| crystal | symmetry | case | functional | result |
|---|---|---|---|---|
| Ba3SrO4 | Pm-3m | +4.5% shear strain between [110] and [001] | DFT-r2SCAN | avg. NN distance rNN 2.731 Å; shortest center-to-vertex distance in the Sr coordination polyhedron 2.731 Å; largest Sr–ligand distance in the first coordination shell 2.732 Å |
| Sn₂Si₃Se₆ | #5 | - | WC | DOS within ~0.4 eV of EF 0.331 states/eV per atom |